DFT results

- cubic W3P in Pm-3n: r2SCAN+SOC density of states within about 0.2 eV of the Fermi level 0.507 states/eV per atom
- monoclinic Sn5S2Te3 in Cm, biaxially strained by -1% in the (001) plane: SevenNet-0 (machine-learned potential) (remark: doubtful: it relaxed to a cell whose proportions differ from the given one's by over 8%) energy relative to the unstrained cell -3.713 meV/atom, mean in-plane stress, positive in tension -0.455 GPa
- orthorhombic Ti2TaMo3 in Cmmm, +2% [100] uniaxial strain, lateral dimensions fixed: r2SCAN meta-GGA mean distance to the nearest neighbour 2.724 Å, shortest distance from Ta to its first shell of neighbours 2.756 Å, longest distance from Ta to its first shell of neighbours 2.803 Å
- trigonal CaScLi2Ga2 in P-3m1, biaxially strained by +1.5% in the (0001) plane: r2SCAN meta-GGA density of states within about 0.2 eV of the Fermi level 0.567 states/eV per atom, energy relative to the unstrained cell 3.597 meV/atom, mean in-plane stress, positive in tension 1.658 GPa
- BaSrRu4P4 in Cmmm: r2SCAN+SOC density of states within about 0.4 eV of the Fermi level 0.336 states/eV per atom
- trigonal In3NAsSb in P3m1, uniaxial strain ε = +1% along [1-100]: MACE-MPA-0 (machine-learned potential) energy relative to the unstrained cell 0.278 meV/atom, uniaxial stress, positive in tension 0.326 GPa
- cubic TiCo7 in Fm-3m: DFT (PBEsol) volume 10.8 Å³ per atom
- monoclinic Na2HgSiS2Se2 in C2: DD-RSH-CAM+SOC calculated band gap 2.40 eV
- monoclinic AgAl2Te3I in Cm: SCAN0 calculated smallest direct gap 2.939 eV
- orthorhombic CaF2 in Pnnm: r2SCAN+D4 energy relative to the fluorite structure 88.34 meV/atom
- orthorhombic Cs4Au2BiSb in Amm2: r2SCAN meta-GGA (remark: without LO-TO splitting) top optical phonon 163 cm⁻¹
- tetragonal LaZrBi in P4/nmm: MACE-MPA-0 (machine-learned potential) volume 29.4 Å³ per atom
- tetragonal Ba2TlSbO6 in I4/m: SevenNet-0 (machine-learned potential) (remark: without LO-TO splitting) top optical phonon 661 cm⁻¹
- cubic Mg3HgS4 in P-43m, biaxially strained by +2% in the (110) plane: r2SCAN meta-GGA volume 24.0 Å³ per atom
- Cu4Ni in C2/m: r2SCAN meta-GGA density 9.290 g/cm³, mean distance to the nearest neighbour 2.500 Å, lattice constant a 7.923 Å, lattice constant b 3.560 Å, lattice constant c 5.600 Å, β of the conventional cell 134.9 °
- BaMg2As2O8 in R-3, at 3 GPa: r2SCAN meta-GGA lattice constant a 4.979 Å, lattice constant c 22.50 Å, density 4.782 g/cm³, mean distance to the nearest neighbour 1.832 Å, shortest distance from Mg to its first shell of neighbours 2.040 Å, longest distance from Mg to its first shell of neighbours 2.070 Å
- trigonal ZnTe in P-3m1: HSE06+D3(BJ) calculated smallest direct gap 1.746 eV [measured: ZnTe (zincblende, F-43m): band gap = 2.28 eV (300 K)]
- monoclinic BaAgAuF6 in C2, +4.5% [001]/[010] shear strain: SevenNet-l3i5 (machine-learned potential) energy relative to the unstrained cell 0.233 meV/atom, shear stress 0.094 GPa
- orthorhombic Pt3Cu2Ge in Cmmm: DFT (PBEsol) elastic Debye temperature 285.5 K
- trigonal BaCo2F6 in P-31m, uniaxial strain ε = +0.8% along [11-20]: AM05+U net moment 0.67 μB per atom
- rhombohedral Sn3TeSe5 in R3: HSE06 hybrid DFT calculated smallest direct gap 1.154 eV
- tetragonal TaNi2Si2 in I4/mmm: DFT-LDA (remark: without LO-TO splitting) top optical phonon 582 cm⁻¹
- wurtz-stannite AgCd2GaSe4: r2SCAN+D4 mean electron mass 0.10 electron masses
- monoclinic YLuTa2O8 in C2: HSE06 hybrid DFT calculated band gap 5.75 eV